Computed values

Within SOGGA, Ti3Nb2Ru5 in P4/mmm is found to have a density of states within about 0.2 eV of the Fermi level of 0.687 states/eV per atom. Within r²SCAN+SOC, the (110) surface of AgIn8 in I4/mmm (13.9 Å film) is found to have a density of states within about 0.2 eV of the Fermi level of 0.405 states/eV per atom. Sc3RuGa2Al3 in P-62m was studied in r2SCAN, where its density of states within about 0.2 eV of the Fermi level equals 0.504 states/eV per atom. Within r2SCAN, the (110) surface of RuNi4Al5 in C2/m (7.7 Å film) is found to have a density of states within about 0.2 eV of the Fermi level of 0.471 states/eV per atom. Within MS0, the (110) W4B3 surface in C2/m, #12 (11.8 Å film) is found to have a density of states within about 0.2 eV of the Fermi level of 0.459 states/eV per atom. Within HSE06, the (0001) CoNi2Al4 surface in R-3m, #166 (12.9 Å film) is found to have a density of states within about 0.2 eV of the Fermi level of 0.125 states/eV per atom. Within vdW-DF2, the (11-20) Co2PdNi surface in P-6m2, #187 (7.7 Å film) is found to have a density of states within about 0.2 eV of the Fermi level of 1.139 states/eV per atom, a spin polarisation near the Fermi level of -80.24 % and a largest spin moment on one atom of 1.936 μB. the (11-20) TiNbAlN surface in P-6m2, #187 (4.5 Å film) was studied in r²SCAN+SOC, where its density of states within about 0.2 eV of the Fermi level equals 0.616 states/eV per atom. Y4Au3Zn in P4/mmm, #123 was studied in r2SCAN, where its density of states within about 0.2 eV of the Fermi level equals 0.547 states/eV per atom. Within r2SCAN, the (001) surface of RhNi5Cu6 in P2/m (6.1 Å film) is found to have a density of states within about 0.2 eV of the Fermi level of 0.897 states/eV per atom, a spin polarisation near the Fermi level of -61.98 % and a largest spin moment on one atom of 0.767 μB. the (110) CaLaCuGa surface in F-43m, #216 (5.1 Å film) was studied in HSE12s, where its density of states within about 0.2 eV of the Fermi level equals 0.761 states/eV per atom. Within HSEsol, the (10-10) surface of Sc4PdNi3 in R-3m (6.5 Å film) is found to have a density of states within about 0.2 eV of the Fermi level of 0.574 states/eV per atom.